Relaxed structures from a DFT study of the reaction O-Ge(OMe)3* + Se(SiMe3)2 → O-Ge(OMe)2(Se(SiMe3))* + SiMe3(OMe) (ligand swap with a co-reactant; following O-H* + Ge(OMe)4 → O-Ge(OMe)3* + MeOH; the grafted Ge is bonded to one O of the surface) on α-cristobalite SiO2(101) with 4.9 single silanols per nm²

They can include metastable forms, forms that only their symmetry keeps from distorting, and reference structures, such as a clean host or a free molecule. Many lattices were held, and may come from another functional. Learned potentials proposed many of the starting structures, and made any amorphous part.

A slab (3 C, 1 Ge, 24 H, 67 O and 32 Si atoms), relaxed in r2SCAN+rVV10 with the first 40 atoms held:
127
Lattice="12.8567 0 0 -2.0524 12.6918 0 0 0 25" pbc="T T F"
H 7.08 2.814 6
H 3.353 5.987 6
H -0.375 9.16 6
H 8.755 12.333 6
H 1.73 0.184 6.474
H 10.859 3.357 6.474
H 7.132 6.53 6.474
H 3.405 9.703 6.474
O 5.86 1.102 7.332
O 2.133 4.275 7.332
O 11.262 7.448 7.332
O 7.535 10.621 7.332
Si 6.589 2.542 7.355
Si 2.862 5.715 7.355
Si -0.866 8.888 7.355
Si 8.264 12.061 7.355
Si 2.254 0.295 7.843
O 9.267 0.518 7.774
Si 11.383 3.467 7.843
O 5.539 3.691 7.774
Si 7.656 6.64 7.843
O 1.812 6.864 7.774
Si 3.929 9.813 7.843
O 10.941 10.037 7.774
O 0 2.816 7.898
O 9.129 5.989 7.898
O 5.402 9.162 7.898
O 1.675 12.335 7.898
Si 5.232 0.017 8.345
O 2.383 1.84 8.29
Si 1.505 3.19 8.345
O 11.512 5.013 8.29
Si 10.634 6.363 8.345
O 7.785 8.186 8.29
Si 6.907 9.536 8.345
O 4.058 11.358 8.29
O 7.806 2.577 8.414
O 4.078 5.75 8.414
O 0.351 8.923 8.414
O 9.481 12.096 8.414
Si 9.109 1.721 8.848
Si 5.379 4.891 8.85
Si 10.775 11.237 8.849
O 10.408 2.68 8.865
O 6.679 5.85 8.866
Si 1.651 8.067 8.859
O 2.956 9.02 8.865
O -0.774 12.187 8.868
O 5.236 0.644 9.833
O 1.541 3.83 9.824
O 10.668 7.012 9.82
O 6.915 10.169 9.83
O 8.946 1.145 10.348
O 5.204 4.284 10.337
O 10.511 10.657 10.331
O 1.469 7.518 10.37
O 0.121 2.135 11.235
O 9.189 5.355 11.211
Si 4.591 0.402 11.294
Si 0.882 3.565 11.268
Si 9.991 6.761 11.256
O 5.474 8.546 11.308
Si 6.276 9.951 11.292
O 1.779 11.666 11.292
O 3.578 1.61 11.646
O -0.156 4.76 11.598
O 8.975 7.965 11.599
O 5.286 11.179 11.635
Si 11.068 10.829 11.84
Si 9.449 1.385 11.869
Si 5.685 4.515 11.865
Si 1.937 7.701 11.914
O -0.322 10.175 11.929
O 10.907 0.753 12.138
O 7.158 3.903 12.137
O 3.41 7.085 12.15
O 9.572 2.954 12.226
O 5.802 6.088 12.195
O -1.639 12.388 12.238
O 5.783 0.457 12.393
Si 12.467 1.088 12.371
O 2.034 3.598 12.402
Si 8.702 4.308 12.354
O 11.147 6.753 12.388
Si 4.96 7.452 12.396
O 2.036 9.252 12.363
O 7.46 9.974 12.394
Si 1.167 10.621 12.381
Si -0.387 5.888 12.74
O 8.38 0.65 12.833
Si 3.361 2.75 12.784
O 4.641 3.746 12.831
O 0.885 6.881 12.838
Si 8.762 9.087 12.75
O 10.053 10.056 12.841
Si 5.073 12.323 12.753
O -0.143 1.754 13.839
O 8.93 4.984 13.823
O 1.141 11.349 13.812
O 5.175 8.019 13.903
H 9.847 4.963 14.14
H 0.761 1.685 14.182
O 3.035 2.111 14.234
O -0.748 5.165 14.158
H 6.09 8.184 14.17
O 8.403 8.363 14.167
O 4.899 11.632 14.206
H -0.349 4.303 14.324
H 8.738 7.468 14.299
H 6.622 2.189 14.532
H 1.658 11.075 14.598
H 3.69 1.519 14.65
H 3.686 9.174 15.355
O 5.247 0.941 15.514
C 6.091 2.112 15.486
H 5.436 2.977 15.591
Ge 4.026 12.088 15.656
O 2.713 10.951 15.932
H 6.965 12.596 16.011
C 3.085 9.575 16.175
H 6.806 2.095 16.313
H 2.155 9.011 16.253
H 6.719 10.855 16.265
C 6.558 11.847 16.697
O 5.169 12.081 16.977
H 3.634 9.497 17.117
H 7.079 11.913 17.653

A slab (3 C, 1 Ge, 24 H, 67 O and 32 Si atoms), relaxed in r2SCAN+rVV10 with the first 40 atoms held:
127
Lattice="12.8567 0 0 -2.0524 12.6918 0 0 0 30" pbc="T T F"
H 7.08 2.814 6
H 3.353 5.987 6
H -0.375 9.16 6
H 8.755 12.333 6
H 1.73 0.184 6.474
H 10.859 3.357 6.474
H 7.132 6.53 6.474
H 3.405 9.703 6.474
O 5.86 1.102 7.332
O 2.133 4.275 7.332
O 11.262 7.448 7.332
O 7.535 10.621 7.332
Si 6.589 2.542 7.355
Si 2.862 5.715 7.355
Si -0.866 8.888 7.355
Si 8.264 12.061 7.355
Si 2.254 0.295 7.843
O 9.267 0.518 7.774
Si 11.383 3.467 7.843
O 5.539 3.691 7.774
Si 7.656 6.64 7.843
O 1.812 6.864 7.774
Si 3.929 9.813 7.843
O 10.941 10.037 7.774
O 0 2.816 7.898
O 9.129 5.989 7.898
O 5.402 9.162 7.898
O 1.675 12.335 7.898
Si 5.232 0.017 8.345
O 2.383 1.84 8.29
Si 1.505 3.19 8.345
O 11.512 5.013 8.29
Si 10.634 6.363 8.345
O 7.785 8.186 8.29
Si 6.907 9.536 8.345
O 4.058 11.358 8.29
O 7.806 2.577 8.414
O 4.078 5.75 8.414
O 0.351 8.923 8.414
O 9.481 12.096 8.414
Si 9.109 1.721 8.848
Si 5.379 4.891 8.849
Si 10.775 11.237 8.849
O 10.408 2.679 8.864
O 6.679 5.85 8.865
Si 1.652 8.067 8.858
O 2.957 9.02 8.866
O -0.773 12.187 8.868
O 5.238 0.644 9.834
O 1.541 3.831 9.824
O 10.669 7.013 9.819
O 6.913 10.171 9.83
O 8.946 1.145 10.349
O 5.203 4.284 10.336
O 10.513 10.657 10.332
O 1.47 7.518 10.37
O 0.124 2.135 11.236
O 9.191 5.355 11.21
Si 4.594 0.401 11.294
Si 0.884 3.565 11.268
Si 9.993 6.761 11.255
O 5.476 8.545 11.308
Si 6.277 9.951 11.294
O 1.78 11.666 11.291
O 3.579 1.609 11.646
O -0.153 4.76 11.599
O 8.977 7.964 11.6
O 5.286 11.176 11.643
Si 11.069 10.829 11.842
Si 9.451 1.385 11.869
Si 5.686 4.514 11.864
Si 1.938 7.701 11.913
O -0.321 10.175 11.933
O 10.908 0.753 12.138
O 7.159 3.903 12.134
O 3.412 7.085 12.147
O 9.573 2.955 12.226
O 5.803 6.087 12.196
O -1.638 12.388 12.239
O 5.784 0.456 12.394
Si 12.468 1.088 12.372
O 2.038 3.598 12.401
Si 8.703 4.308 12.351
O 11.15 6.753 12.387
Si 4.962 7.452 12.395
O 2.038 9.252 12.362
O 7.463 9.974 12.393
Si 1.169 10.621 12.381
Si -0.385 5.888 12.74
O 8.382 0.65 12.833
Si 3.363 2.749 12.783
O 4.644 3.744 12.831
O 0.887 6.882 12.838
Si 8.763 9.086 12.751
O 10.055 10.055 12.842
Si 5.074 12.324 12.759
O -0.141 1.755 13.839
O 8.929 4.986 13.821
O 1.151 11.352 13.811
O 5.175 8.02 13.902
H 9.844 4.963 14.14
H 0.764 1.687 14.181
O 3.036 2.11 14.233
O -0.747 5.167 14.158
H 6.091 8.184 14.169
O 8.404 8.362 14.167
O 4.9 11.641 14.215
H -0.349 4.304 14.326
H 8.736 7.466 14.299
H 6.62 2.188 14.524
H 1.661 11.072 14.599
H 3.692 1.52 14.652
H 3.69 9.179 15.357
O 5.247 0.948 15.52
C 6.093 2.118 15.482
H 5.44 2.985 15.585
Ge 4.026 12.095 15.666
O 2.717 10.953 15.942
H 6.964 12.587 16.011
C 3.1 9.58 16.186
H 6.812 2.104 16.306
H 2.176 9.011 16.283
H 6.711 10.849 16.286
C 6.556 11.847 16.707
O 5.168 12.091 16.987
H 3.666 9.509 17.118
H 7.08 11.922 17.66

A slab (9 C, 1 Ge, 42 H, 67 O, 1 Se and 34 Si atoms), relaxed in r2SCAN+rVV10 with the first 40 atoms held:
154
Lattice="12.8567 0 0 -2.0524 12.6918 0 0 0 30" pbc="T T F"
H 7.08 2.814 6
H 3.353 5.987 6
H -0.375 9.16 6
H 8.755 12.333 6
H 1.73 0.184 6.474
H 10.859 3.357 6.474
H 7.132 6.53 6.474
H 3.405 9.703 6.474
O 5.86 1.102 7.332
O 2.133 4.275 7.332
O 11.262 7.448 7.332
O 7.535 10.621 7.332
Si 6.589 2.542 7.355
Si 2.862 5.715 7.355
Si -0.866 8.888 7.355
Si 8.264 12.061 7.355
Si 2.254 0.294 7.843
O 9.266 0.518 7.774
Si 11.383 3.467 7.843
O 5.539 3.691 7.774
Si 7.656 6.64 7.843
O 1.812 6.864 7.774
Si 3.929 9.813 7.843
O 10.942 10.037 7.774
O 0 2.816 7.898
O 9.129 5.989 7.898
O 5.402 9.162 7.898
O 1.675 12.335 7.898
Si 5.232 0.017 8.345
O 2.383 1.84 8.29
Si 1.505 3.19 8.345
O 11.512 5.013 8.29
Si 10.634 6.363 8.345
O 7.785 8.186 8.29
Si 6.907 9.536 8.345
O 4.058 11.358 8.29
O 7.806 2.577 8.414
O 4.078 5.75 8.414
O 0.351 8.923 8.414
O 9.48 12.096 8.414
Si 5.378 4.892 8.849
Si 10.773 11.235 8.845
Si 9.111 1.721 8.852
O 10.409 2.68 8.866
O 6.68 5.848 8.866
Si 1.652 8.066 8.856
O 2.955 9.022 8.866
O -0.775 12.186 8.87
O 5.247 0.653 9.83
O 1.542 3.839 9.822
O 10.674 7.006 9.824
O 6.912 10.171 9.832
O 5.187 4.293 10.338
O 10.496 10.637 10.317
O 8.964 1.151 10.36
O 1.471 7.494 10.357
O 0.128 2.136 11.216
O 9.205 5.345 11.217
Si 4.604 0.401 11.289
Si 0.888 3.567 11.266
Si 10.009 6.751 11.265
O 5.509 8.529 11.323
Si 6.298 9.94 11.305
O 1.789 11.668 11.268
O 3.589 1.605 11.65
O -0.146 4.755 11.622
O 8.993 7.953 11.613
O 5.3 11.156 11.675
Si 11.081 10.807 11.813
Si 9.461 1.382 11.886
Si 5.691 4.512 11.86
Si 1.96 7.689 11.892
O -0.308 10.154 11.872
O 7.162 3.881 12.088
O 3.431 7.065 12.116
O 10.924 0.762 12.169
O 5.822 6.077 12.217
O -1.621 12.371 12.186
Si 12.497 1.074 12.346
O 9.575 2.951 12.257
O 2.068 9.248 12.303
Si 1.178 10.599 12.333
O 5.793 0.448 12.39
O 2.042 3.586 12.399
Si 8.696 4.302 12.35
O 11.164 6.743 12.398
Si 4.972 7.442 12.407
O 7.494 9.974 12.394
O 8.393 0.637 12.844
Si 3.375 2.75 12.78
O 4.657 3.74 12.835
Si -0.362 5.895 12.757
O 0.91 6.889 12.831
Si 8.789 9.079 12.761
O 10.084 10.047 12.841
Si 5.079 12.317 12.773
O -0.046 1.706 13.817
O 8.866 4.994 13.82
O 1.132 11.292 13.784
O 5.139 8.011 13.915
H 0.888 1.691 14.082
O 3.047 2.115 14.236
H 9.72 4.845 14.25
O -0.69 5.204 14.195
H 6.038 8.21 14.206
O 8.446 8.363 14.183
O 4.874 11.656 14.241
H 8.73 7.446 14.285
H -0.214 4.396 14.415
H 1.716 11.005 14.518
H 6.802 2.259 14.62
H 3.752 1.602 14.679
H 10.78 2.676 14.852
H 9.229 12.301 14.952
O 5.312 1.072 15.503
C 6.201 2.212 15.535
H 7.541 12.268 15.477
H 5.574 3.102 15.589
H 9.21 2.574 15.666
Ge 3.996 12.17 15.658
C 10.289 2.651 15.83
C 8.575 12.312 15.831
O 2.695 10.999 15.888
H 0.477 1.373 16.317
H 6.852 2.166 16.413
H 10.488 3.592 16.352
H 8.777 11.408 16.411
H 6.248 10.538 16.604
Si 10.92 1.187 16.803
H 1.123 12.016 16.824
C 1.845 11.219 17.03
O 5.04 12.196 17.052
C -0.127 1.392 17.228
H 1.313 10.285 17.215
C 5.649 10.951 17.422
H 0.048 2.343 17.739
H 4.894 10.216 17.722
H 0.235 0.592 17.88
H 2.435 11.481 17.913
H 6.304 11.174 18.265
H 10.105 11.208 18.552
Se 9.651 1.256 18.721
H 8.536 10.447 18.825
C 9.344 11.003 19.308
H 9.794 10.348 20.063
Si 8.719 12.555 20.147
H 0.063 1.121 20.235
C 12.196 0.754 20.965
H 6.631 11.511 21.007
C 7.448 12.096 21.438
H 11.834 1.615 21.534
H 12.719 0.085 21.657
H 9.065 0.298 21.895
H 7.907 11.502 22.235

A slab (9 C, 1 Ge, 42 H, 67 O, 1 Se and 34 Si atoms), relaxed in r2SCAN+rVV10 with the first 40 atoms held:
154
Lattice="12.8567 0 0 -2.0524 12.6918 0 0 0 30" pbc="T T F"
H 7.08 2.814 6
H 3.353 5.987 6
H -0.375 9.16 6
H 8.755 12.333 6
H 1.73 0.184 6.474
H 10.859 3.357 6.474
H 7.132 6.53 6.474
H 3.405 9.703 6.474
O 5.86 1.102 7.332
O 2.133 4.275 7.332
O 11.262 7.448 7.332
O 7.535 10.621 7.332
Si 6.589 2.542 7.355
Si 2.862 5.715 7.355
Si -0.866 8.888 7.355
Si 8.264 12.061 7.355
Si 2.254 0.294 7.843
O 9.266 0.518 7.774
Si 11.383 3.467 7.843
O 5.539 3.691 7.774
Si 7.656 6.64 7.843
O 1.812 6.864 7.774
Si 3.929 9.813 7.843
O 10.942 10.037 7.774
O 0 2.816 7.898
O 9.129 5.989 7.898
O 5.402 9.162 7.898
O 1.675 12.335 7.898
Si 5.232 0.017 8.345
O 2.383 1.84 8.29
Si 1.505 3.19 8.345
O 11.512 5.013 8.29
Si 10.634 6.363 8.345
O 7.785 8.186 8.29
Si 6.907 9.536 8.345
O 4.058 11.358 8.29
O 7.806 2.577 8.414
O 4.078 5.75 8.414
O 0.351 8.923 8.414
O 9.48 12.096 8.414
Si 9.111 1.723 8.846
O 10.41 2.681 8.866
Si 5.379 4.892 8.853
O 6.681 5.848 8.865
Si 1.649 8.066 8.854
O 2.955 9.018 8.867
Si 10.775 11.237 8.85
O -0.774 12.189 8.869
O 5.239 0.632 9.838
O 1.539 3.82 9.83
O 10.676 7.009 9.82
O 6.918 10.178 9.829
O 8.955 1.151 10.349
O 5.199 4.305 10.349
O 10.522 10.657 10.334
O 1.438 7.495 10.35
O 9.195 5.343 11.201
Si 4.595 0.393 11.299
O 0.131 2.121 11.256
Si 0.886 3.555 11.276
Si 9.997 6.75 11.252
O 5.479 8.531 11.264
Si 6.277 9.939 11.289
O 1.767 11.667 11.313
O 3.592 1.616 11.637
O -0.158 4.742 11.611
O 8.976 7.947 11.591
O 5.291 11.164 11.659
Si 11.068 10.816 11.85
Si 9.447 1.391 11.871
Si 5.679 4.531 11.88
Si 1.934 7.679 11.882
O -0.321 10.17 11.956
O 7.152 3.913 12.141
O 3.407 7.048 12.067
O 10.902 0.76 12.161
O 9.565 2.958 12.244
O 5.798 6.099 12.238
O 2.049 9.229 12.314
O -1.65 12.373 12.261
O 5.781 0.442 12.401
Si 12.466 1.078 12.388
O 2.036 3.59 12.414
Si 8.697 4.315 12.355
O 11.15 6.739 12.389
Si 4.937 7.466 12.367
O 7.456 9.933 12.399
Si 1.18 10.595 12.391
Si -0.382 5.88 12.743
O 8.373 0.654 12.821
Si 3.368 2.742 12.782
O 4.636 3.754 12.844
O 0.894 6.868 12.829
Si 8.765 9.054 12.757
O 10.047 10.038 12.839
Si 5.072 12.316 12.772
O 8.921 5.016 13.814
O -0.137 1.731 13.865
O 5.046 8.094 13.852
O 1.19 11.259 13.855
H 9.83 4.979 14.15
H 0.782 1.689 14.175
O 3.036 2.075 14.222
O -0.729 5.171 14.173
H 8.647 7.364 14.215
H 5.915 8.344 14.187
O 8.457 8.311 14.172
O 4.943 11.652 14.234
H -0.315 4.317 14.344
H 7.589 11.53 14.495
H 3.669 1.437 14.607
H 6.5 2.273 14.613
H 1.793 10.968 14.574
H 3.051 6.303 14.797
H 8.806 1.849 14.973
H 5.56 5.399 15.033
H 2.512 7.975 14.997
H 9.228 11.88 15.056
H 10.488 2.117 15.425
C 8.222 11.588 15.382
O 5.237 0.854 15.5
C 5.929 2.111 15.535
C 2.636 7.02 15.517
H 5.176 2.894 15.617
Ge 4.145 12.059 15.745
C 9.5 1.841 15.815
H 1.652 6.656 15.839
H 8.284 10.592 15.827
H 6.518 6.629 15.863
O 2.911 10.796 15.86
C 5.913 5.729 16.015
H 6.6 2.168 16.398
H 6.577 4.95 16.404
H 9.185 2.6 16.535
H 3.153 4.072 16.53
Si 9.646 0.155 16.588
O 3.486 7.222 16.634
H 1.796 9.486 16.955
C 2.444 10.343 17.138
Si 4.505 6.053 17.201
C 3.555 4.467 17.47
Se 5.569 12.151 17.553
H 1.879 11.129 17.651
H 11.723 0.547 17.826
H 3.279 10.011 17.759
H 4.19 3.687 17.904
C 10.715 0.227 18.115
H 2.712 4.626 18.151
H 5.651 7.705 18.624
H 8.748 11.941 18.595
H 10.333 0.94 18.849
C 5.161 6.742 18.799
H 5.895 6.072 19.255
H 4.356 6.904 19.521

A slab (9 C, 1 Ge, 42 H, 67 O, 1 Se and 34 Si atoms), relaxed in r2SCAN+rVV10 with the first 40 atoms held:
154
Lattice="12.8567 0 0 -2.0524 12.6918 0 0 0 30" pbc="T T F"
H 7.08 2.814 6
H 3.353 5.987 6
H -0.375 9.16 6
H 8.755 12.333 6
H 1.73 0.184 6.474
H 10.859 3.357 6.474
H 7.132 6.53 6.474
H 3.405 9.703 6.474
O 5.86 1.102 7.332
O 2.133 4.275 7.332
O 11.262 7.448 7.332
O 7.535 10.621 7.332
Si 6.589 2.542 7.355
Si 2.862 5.715 7.355
Si -0.866 8.888 7.355
Si 8.264 12.061 7.355
Si 2.254 0.295 7.843
O 9.267 0.518 7.774
Si 11.383 3.467 7.843
O 5.539 3.691 7.774
Si 7.656 6.64 7.843
O 1.812 6.864 7.774
Si 3.929 9.813 7.843
O 10.941 10.037 7.774
O 0 2.816 7.898
O 9.129 5.989 7.898
O 5.402 9.162 7.898
O 1.675 12.335 7.898
Si 5.232 0.017 8.345
O 2.383 1.84 8.29
Si 1.505 3.19 8.345
O 11.512 5.013 8.29
Si 10.634 6.363 8.345
O 7.785 8.186 8.29
Si 6.907 9.536 8.345
O 4.058 11.358 8.29
O 7.806 2.577 8.414
O 4.078 5.75 8.414
O 0.351 8.923 8.414
O 9.481 12.096 8.414
Si 9.109 1.721 8.849
Si 10.775 11.238 8.848
O 10.408 2.68 8.864
Si 5.379 4.89 8.851
O 6.679 5.849 8.865
Si 1.651 8.067 8.858
O 2.956 9.02 8.865
O -0.773 12.188 8.868
O 5.234 0.644 9.833
O 1.543 3.832 9.823
O 10.667 7.012 9.819
O 6.912 10.172 9.829
O 8.949 1.145 10.35
O 5.204 4.285 10.339
O 10.518 10.66 10.333
O 1.465 7.517 10.368
O 0.124 2.134 11.231
O 9.183 5.362 11.218
Si 4.592 0.402 11.296
Si 0.884 3.565 11.266
Si 9.991 6.765 11.256
O 5.478 8.545 11.308
Si 6.272 9.954 11.291
O 1.781 11.664 11.293
O 3.576 1.608 11.649
O -0.161 4.755 11.591
O 8.982 7.975 11.596
O 5.282 11.181 11.636
Si 11.071 10.839 11.842
Si 9.45 1.387 11.872
Si 5.683 4.515 11.869
Si 1.939 7.694 11.91
O -0.322 10.183 11.948
O 10.909 0.759 12.143
O 7.156 3.903 12.14
O 3.414 7.082 12.135
O 9.571 2.958 12.225
O 5.803 6.087 12.199
O -1.636 12.396 12.242
O 5.786 0.463 12.391
Si 12.469 1.096 12.374
O 2.033 3.599 12.402
Si 8.7 4.31 12.358
O 11.153 6.756 12.383
Si 4.961 7.452 12.395
O 2.031 9.243 12.367
O 7.459 9.981 12.39
Si 1.176 10.62 12.387
Si -0.386 5.884 12.731
Si 8.76 9.094 12.745
O 8.382 0.649 12.833
Si 3.359 2.748 12.786
O 4.639 3.744 12.833
O 0.897 6.859 12.832
O 10.047 10.072 12.842
Si 5.072 12.325 12.758
O -0.134 1.766 13.839
O 8.93 4.985 13.828
O 1.187 11.357 13.816
O 5.159 8.022 13.901
O -0.758 5.161 14.148
H 0.773 1.705 14.175
O 3.024 2.107 14.235
H 9.842 4.941 14.156
H 6.069 8.191 14.183
O 8.406 8.373 14.164
O 4.896 11.636 14.209
H -0.34 4.312 14.336
H 8.745 7.481 14.306
H -1.149 9.137 14.441
H 3.664 1.497 14.649
H 6.574 2.178 14.552
H 1.659 11.027 14.61
H 0.456 8.719 15.057
H -0.87 7.565 15.2
C -0.616 8.628 15.249
H 3.49 9.027 15.364
O 5.217 0.906 15.531
C 6.047 2.088 15.508
H 5.381 2.944 15.621
H 1.245 6.49 15.728
Ge 4.017 12.064 15.665
O 2.733 10.897 15.947
H 6.998 12.351 15.977
H -1.185 11.709 16.094
H 6.765 2.074 16.332
C 3.151 9.545 16.265
H 1.559 4.893 16.417
H 9.345 9.619 16.383
H 6.602 10.666 16.382
H 11.021 6.043 16.574
C 1.484 5.962 16.653
H 2.285 9.045 16.702
C 6.529 11.703 16.724
H 0.393 11.36 16.819
Si -1.102 9.378 16.888
C -0.683 11.196 16.922
H 2.471 6.293 16.991
H 3.953 9.559 17.01
O 5.169 12.084 16.978
H 9.65 8.082 17.198
C 9.924 9.141 17.18
H 11.476 4.491 17.279
C 11.397 5.566 17.482
H 7.058 11.804 17.672
H -1.008 11.658 17.858
Si 0.211 6.23 17.999
H 9.627 9.576 18.138
H 10.661 5.707 18.277
Se 0.096 8.439 18.611
H 0.906 4.29 19.362
C 0.776 5.361 19.551
H 1.734 5.758 19.898
H 0.051 5.479 20.36

A slab (9 C, 1 Ge, 42 H, 67 O, 1 Se and 34 Si atoms), relaxed in r2SCAN+rVV10 with the first 40 atoms held:
154
Lattice="12.8567 0 0 -2.0524 12.6918 0 0 0 30" pbc="T T F"
H 7.08 2.814 6
H 3.353 5.987 6
H -0.375 9.16 6
H 8.755 12.333 6
H 1.73 0.184 6.474
H 10.859 3.357 6.474
H 7.132 6.53 6.474
H 3.405 9.703 6.474
O 5.86 1.102 7.332
O 2.133 4.275 7.332
O 11.262 7.448 7.332
O 7.535 10.621 7.332
Si 6.589 2.542 7.355
Si 2.862 5.715 7.355
Si -0.866 8.888 7.355
Si 8.264 12.061 7.355
Si 2.254 0.295 7.843
O 9.267 0.518 7.774
Si 11.383 3.467 7.843
O 5.539 3.691 7.774
Si 7.656 6.64 7.843
O 1.812 6.864 7.774
Si 3.929 9.813 7.843
O 10.941 10.037 7.774
O 0 2.816 7.898
O 9.129 5.989 7.898
O 5.402 9.162 7.898
O 1.675 12.335 7.898
Si 5.232 0.017 8.345
O 2.383 1.84 8.29
Si 1.505 3.19 8.345
O 11.512 5.013 8.29
Si 10.634 6.363 8.345
O 7.785 8.186 8.29
Si 6.907 9.536 8.345
O 4.058 11.358 8.29
O 7.806 2.577 8.414
O 4.078 5.75 8.414
O 0.351 8.923 8.414
O 9.481 12.096 8.414
Si 9.11 1.722 8.849
Si 5.38 4.891 8.849
Si 10.775 11.238 8.848
O 10.409 2.679 8.864
O 6.68 5.85 8.865
Si 1.651 8.066 8.86
O 2.956 9.02 8.865
O -0.773 12.187 8.869
O 5.233 0.634 9.838
O 1.538 3.829 9.824
O 10.676 7.018 9.816
O 6.911 10.17 9.83
O 5.206 4.289 10.337
O 10.507 10.661 10.33
O 8.951 1.155 10.355
O 1.464 7.514 10.368
O 0.15 2.118 11.25
O 9.207 5.336 11.188
Si 9.998 6.749 11.245
Si 4.598 0.404 11.304
Si 0.892 3.56 11.273
O 5.463 8.548 11.303
Si 6.27 9.95 11.291
O 1.787 11.668 11.331
O -0.159 4.743 11.607
O 8.963 7.939 11.585
O 5.289 11.181 11.644
O 3.589 1.617 11.65
Si 11.065 10.815 11.839
Si 9.46 1.388 11.876
Si 5.695 4.525 11.863
Si 1.934 7.69 11.912
O -0.324 10.165 11.917
O 10.919 0.758 12.138
O 7.167 3.911 12.128
O 3.409 7.072 12.135
O 9.578 2.955 12.25
O 5.811 6.097 12.195
Si 8.712 4.312 12.347
O -1.643 12.368 12.264
O 5.796 0.468 12.396
Si 12.48 1.08 12.386
O 2.051 3.61 12.398
O 11.15 6.743 12.379
Si 4.953 7.454 12.391
O 2.035 9.24 12.362
O 7.458 9.959 12.391
Si 1.16 10.605 12.395
Si -0.388 5.877 12.744
Si 8.754 9.06 12.734
O 8.395 0.646 12.838
Si 3.376 2.762 12.783
O 4.657 3.756 12.833
O 0.888 6.864 12.836
O 10.048 10.025 12.826
Si 5.081 12.328 12.762
O 8.931 5.025 13.803
O 1.088 11.287 13.848
O -0.133 1.747 13.854
O 5.15 8.027 13.898
H 9.842 4.996 14.136
H 0.767 1.671 14.21
O 3.051 2.132 14.236
O -0.757 5.155 14.16
H 8.668 7.398 14.233
H 6.06 8.199 14.175
O 8.409 8.326 14.151
O 4.903 11.644 14.216
H -0.371 4.284 14.32
H 6.661 2.204 14.503
H 11.081 8.208 14.618
H 1.671 11.072 14.611
H 3.712 1.565 14.675
H -0.273 9.1 14.871
H 10.888 11.617 15.277
C -1.056 8.528 15.377
H 9.321 10.806 15.395
O 5.291 0.987 15.53
C 6.152 2.145 15.471
H 3.663 9.198 15.457
H 5.513 3.021 15.584
Ge 4.041 12.118 15.669
H -0.598 7.633 15.809
O 2.703 11.009 15.933
C 10.21 11.104 15.964
H 7.012 12.299 15.963
H 0.356 12.634 16.001
C 3.053 9.639 16.25
H 6.887 2.124 16.281
H 2.111 9.1 16.349
H 6.586 10.633 16.424
H 0.925 0.761 16.518
Si 10.978 9.565 16.693
C 6.538 11.683 16.734
H 9.894 11.814 16.734
C 1.946 0.506 16.814
H 2.503 1.442 16.936
H 8.873 8.284 16.857
O 5.186 12.096 16.988
H 3.582 9.602 17.206
C 9.651 8.582 17.569
H 7.079 11.802 17.674
H 10.058 7.681 18.035
Se -0.22 9.992 18.225
H 9.182 9.178 18.358
Si -0.068 12.268 18.435
H 2.399 12.162 18.594
H 10.437 12.688 19.123
C 1.594 12.501 19.252
C 0.62 0.205 19.547
H 3.815 0.869 19.474
H 0.703 1.289 19.684
H 1.668 11.943 20.189
H -1.388 12.424 20.532
